First-principles data

| crystal | symmetry | method | remark | result |
|---|---|---|---|---|
| ScMg₂Cu₂ | #2 | GGA-PBEsol | doubtful: the cells may differ in a second way, such as a distortion that only some of them made, so their differences needn't come from the stated change | mean distance from Sc to its 6 nearest neighbours 2.659 Å |
| Y₃ScAl₂In₂N₈ | #10 | GGA-PBEsol | - | mean distance from Sc to its 6 nearest neighbours 2.325 Å; mean distance from Al to its 6 nearest neighbours 2.223 Å |
| YSc2WHf3N8 | C2/m | r²SCAN | - | mean distance from Sc to its 6 nearest neighbours 2.295 Å; mean distance from Y to its 6 nearest neighbours 2.336 Å |
| Na₄Y₂ScInSe₈ | #12 | HSE | - | mean distance from Sc to its 6 nearest neighbours 2.756 Å; mean distance from In to its 6 nearest neighbours 2.790 Å |